Computed values

formula; symmetry; system; functional; result
Ca2FeO3I; P4/nmm; -; r²SCAN+rVV10; "area-normalized exfoliation energy 17.1 meV Å⁻²; exfoliation energy per unit area without the van der Waals term 3.1 meV Å⁻²"
SrZn2F6 (strontium zinc fluoride); P-31m; -; hybrid DFT (HSE06); calculated Eg 7.1 eV
Ba3BiO5; C2; temperature: 300, doping: 20; scattering in proportion to the density of states in r²SCAN with spin-orbit coupling; "thermopower at 300 K for electron doping of 10²⁰ cm⁻³ in the DOS scattering model -44 uV/K; Seebeck coefficient α at 300 K for 10²⁰ cm⁻³ hole doping with relaxation time τ ∝ 1/DOS 136 uV/K"
Ca2AcPI4; P3m1; -; HSEsol; "calculated minimum vertical gap between the valence and conduction bands 2.82 eV; calculated Eg (with SOC) 2.60 eV; density 4.57 g/cc; decomposition energy ΔEd (compound minus competing phases) 36 meV atom⁻¹"
Zr4O5N2; Amm2; -; DFT (r2SCAN); net magnetic moment μ 0.0 μB/atom
Mg24Zn4CrV3O32; Fmmm; -; r²SCAN+U; "modulus of rigidity 111 GPa; E-modulus 273 GPa"
Ba2Be2HfO6; C2/m; -; DFT (r2SCAN); volume per atom 13 Å³/atom
MgB7; Cmmm; -; r²SCAN+rVV10; net magnetic moment μ 0.0 μB/atom